DFT results

Crystal  Case  Theory  Remark  ¹⁷O quadrupole coupling C_Q (eQV_zz/h) [MHz]
amorphous mixed oxide of indium, gallium and zinc in the atomic proportions 3:2:1  O atom (bonded to 3 In and 1 Zn at 2.03 to 2.21 Å), defect-free, quenched sample 3  HSE06 on r2SCAN geometries  such values missed their lab check; a learned potential made the glass  -3.10
amorphous mixed oxide of indium, gallium and zinc in the atomic proportions 5:1:6  O atom (bonded to 4 In; 3.16 Å from the defect) at an O vacancy with one H 2.7 Å away (charge -1; as H on metal; the missing O was bonded to 1 In, 1 Ga and 1 Zn; the metals nearest to the vacant site are Ga at 1.6 Å, Zn at 1.7 Å, In at 2.3 Å, Zn at 3.2 Å and Zn at 3.7 Å)  HSE06 on r2SCAN geometries  such values missed their lab check; a learned potential made the glass; it may ionize in a larger cell; metals trap two of the electrons, and in HSE06 such forms are almost never as stable as charge +1  3.81